{"compound": "Cu2FeGeSe4", "space_group": "Pmn2_1, no. 31", "method": "PBEsol", "remark": "not the ground state", "volume per atom [Å³ per atom]": 21.1}
{"compound": "Hf2N3W2", "space_group": "Imm2, no. 44", "system": "-2% biaxial strain in the (010) plane", "method": "r2SCAN", "volume per atom [Å³ per atom]": 11.6}